DFT results

zircon-type hafnium(IV) silicate, P_Si–P_Si complex, charge -1, spin 1/2, about C1 symmetry, nucleus: P with 4 O at 1.68 to 1.74 Å and 1 P at 2.23 Å, part of the defect and with the most spin by r2SCAN on HSE06 geometries (remark: this charge is never the stable one) -> N↑ − N↓ in the atom's Voronoi cell 0.448 electrons
RP Ca5Ti4O13, stress-free, space group Cmc21 by r2SCAN+rVV10 (remark: not checked against measurements) -> effective number of neighbours coordinating titanium 6, maximum displacement of titanium atoms from their ideal sites 0.12 angstrom, maximum displacement of oxygen atoms from their ideal sites 0.47 angstrom
HCOOH* dissociation to COOH* + H* on C2H5/Ru(0001) with 4.9 C2H5 species/nm², slab area 1.02 × 10⁻¹⁴ cm² per cell by harmonic transition-state theory on rev-vdW-DF2 (remark: this method missed its lab check on clean surfaces' barriers; the layer has a lower arrangement that the search missed; the search may have missed a lower arrangement of the layer; the barrier may be far too high, as the top wasn't joined to the reactant; no saddle, as the path falls straight to the products) -> log10 of the rate constant of the forward reaction in s⁻¹ at 200 °C 10.4, log10 of the rate constant of the forward reaction in s⁻¹ at 300 °C 10.8, log10 of the rate constant of the forward reaction in s⁻¹ at 400 °C 11.1, log10 of the reverse rate coefficient in s⁻¹ per surface site at 300 °C, for unit coverages of the reacting species 4.3
uncoated hexagonal La2O3 (0001), ordered monolayer of the carboxylic acid C5H10O2 (R-COOH → RCOO* + H*, R = butyl, H* on a surface anion), molecular coverage 3.74 nm⁻², 2 per periodic cell by r2SCAN+rVV10 on rev-vdW-DF2 geometries (remark: this kind of calculation missed its lab check; such changes were mostly too negative; includes a rearrangement of the surface) -> coating-induced vacuum level shift without band bending -0.90 eV
4H-carborundum (space group P6_3mc), Al_Si–Be_Si complex, lowest-energy configuration for each charge state by r²SCAN (remark: the spin is unsure; not checked against measurements) -> min eig(Pij), elastic dipole tensor, q = -1, EF − E_VBM = 0 (positive for expansion) -1.9 eV, middle eigenvalue of the elastic dipole tensor, charge state -1, EF at the valence band maximum (positive for lattice expansion) 1.8 eV, elastic dipole tensor, max. principal value (q = -1, EF at VBM, > 0 for expansion) 11.9 eV
2×2 adatom structure of clean Ge(111), reaction H2Se(g) → SeH* + H* (dissociative adsorption; SeH goes to the Ge adatom and H to the Ge rest atom) at an adatom and the nearest rest atom (bare Ge and bare Ge), slab model with a 1.66 nm² lateral cell by transition-state theory on r2SCAN+rVV10 (remark: this method missed its lab check on barriers) -> log₁₀ of the rate of crossing the barrier from the gas, per free site, in s⁻¹, at p = 1 Torr and T = 300 °C 4.0, log₁₀ of the rate of crossing the barrier from the gas, per free site, in s⁻¹, at p = 1 Torr and T = 400 °C 3.7, log₁₀ of the rate of crossing the barrier from the gas, per free site, in s⁻¹, at p = 1 Torr and T = 500 °C 3.5
La-doped Σ9 (114)[1-10] symmetric tilt grain boundary in bcc Mo, Mo-site substitution at the loosest site, GB area per solute 0.84 nm² by r²SCAN (remark: this method missed its lab check) -> segregation energy relative to a substitutional site in bulk Mo (negative = favorable segregation) -3.15 eV
hexagonal niobium diboride (NbB2) (space group P6/mmm), interstitial H diffusion, tunnelling ignored, direction of most rapid transport, along the (001) planes by RPBE + harmonic transition-state theory on rescaled r2SCAN geometries and vibrations (remark: not checked against measurements; the real crystal is probably full of vacancies, unlike this ideal one; most of the impurity would be trapped at vacancies, so a measured diffusivity would be lower) -> common logarithm of the diffusion constant in m² s⁻¹ at 100 °C -11.8, common logarithm of the diffusion constant in m² s⁻¹ at 400 °C -9.5, common logarithm of the diffusion constant in m² s⁻¹ at 800 °C -8.4, effective activation energy of diffusivity, −kB d(ln D)/d(1/T), at 400 °C 0.38 eV, base-10 logarithm of the Arrhenius prefactor for diffusion in m²/s at 400 °C -6.6
amorphous In-Zn oxide (In:Zn = 1:5), O atom (bonded to 4 Zn; 3.99 Å from the defect) at interstitial H (charge -1; as a hydroxyl; nearest metals Zn at 2.4 Å, Zn at 2.6 Å, Zn at 2.7 Å, Zn at 2.9 Å and Zn at 3.0 Å) by r²SCAN (remark: such values missed their lab check; a learned potential made the glass; it may ionize in a larger cell; metals trap two of the electrons, and in HSE06 such forms are almost never as stable as charge +1) -> ¹⁷O C_Q -1.86 MHz, η (EFG) 0.76
Au at an Ir site in a-Ir45Ta55, mean value over the sites sampled by PBEsol on r2SCAN geometries (remark: not checked against measurements; a learned potential made the glass; only 2 sites gave a value; sites were chosen for an easy hop of the host's atom) -> binding energy with an adjacent iridium vacancy, positive when binding is favorable 0.12 eV, migration barrier into a neighboring Ir vacancy 0.88 eV
amorphous In-Ga-Zn oxide (In:Ga:Zn = 2:3:1), O atom (neighbours Ga at 1.81 Å (which has 4 O), Ga at 1.86 Å (4 O), In at 2.12 Å (6 O); 2.06 Å from the defect) at an O vacancy (charge +2; the missing O was bonded to 1 In and 2 Ga; nearest metals Ga at 2.3 Å, Ga at 2.4 Å, In at 2.6 Å, Zn at 2.8 Å and Ga at 3.1 Å) by r2SCAN with half a core hole (remark: such values missed their lab check; a learned potential made the glass; includes a lasting rearrangement of the glass) -> shift in the O K-edge absorption threshold with respect to the same atom without the defect 0.24 eV, defect-induced shift of the same atom's O K-edge absorption centroid -0.18 eV
a-InGaO (In:Ga = 3:1), In atom (bonded to 5 O; 3.55 Å from the defect) at an O vacancy (charge +2; the missing O was bonded to 4 In; nearest metals In at 2.1 Å, In at 2.2 Å, In at 2.4 Å, In at 2.6 Å and In at 3.5 Å) by HSE06 on r2SCAN geometries (remark: such values missed their lab check, which had only other elements; a learned potential made the glass; the structure isn't a minimum in HSE06) -> ¹¹⁵In NQCC (C_Q) 300 MHz
HfH2F2 + AlH3 → HfH3F + AlH2F (gas-phase ligand exchange) by ωB97X-D3(BJ) -> d(Hf-F) for the reacting bond of reactant 1 1.89 angstrom, Hf–F Mayer bond order in the first reactant (reacting bond) 1.01, atomic charge of Hf in the first reactant from Hirshfeld population analysis 0.87 e, r(Al-H) for the reacting bond of reactant 2 1.59 angstrom, Al–H Mayer bond order in the second reactant (reacting bond) 0.95, Hirshfeld (stockholder) charge of aluminum in the second reactant 0.49 e
amorphous In-Ga-Zn oxide (In:Ga:Zn = 1:3:2), Zn atom (bonded to 5 O; to 4 O without the defect; 3.53 Å from the defect) at an O vacancy holding one H (charge +1; as H on metal; the missing O was bonded to 2 Ga and 1 Zn; nearest metals Ga at 1.8 Å, Zn at 2.0 Å, Ga at 2.8 Å, Zn at 3.3 Å and Ga at 3.5 Å) by LAK on r2SCAN geometries (remark: such values missed their lab check; a learned potential made the glass; includes a lasting rearrangement of the glass) -> ⁶⁷Zn quadrupolar coupling constant C_Q -17.7 MHz
bond-breaking step Al(C2H5)I2* → AlI2* + C2H5* on the Al/Cu-terminated (101) slab of θ-CuAl2 by r2SCAN+rVV10//rev-vdW-DF2 (remark: the same calculation in rev-vdW-DF2 missed its lab check) -> intrinsic activation energy of the surface step, from the adsorbed reactant 0.66 eV, apparent activation barrier, referenced to the gas-phase reactant -1.42 eV
wurtzite GaN (space group P63mc), Cd on Ga's site next to Cd on Ga's site, in its lowest form at each charge by DD-r2SCAN (remark: not checked against measurements) -> relaxation volume of the defect with charge -1, electron chemical potential at the VBM 17.0 Å3, V_rel (q = -1, EF = CBM) 10.9 Å3, gradient of formation energy against tensile biaxial strain, (001) plane, charge -1, p-type limit (EF at VBM) -351 meV/%, lowest slope of formation energy vs. tensile strain among defect orientations, uniaxial stress along [100], charge -1, Fermi level at the valence band maximum -125 meV/%, maximum strain derivative of the defect formation energy over orientations, uniaxial tension along [100], charge state -1, Fermi level at the VBM -114 meV/%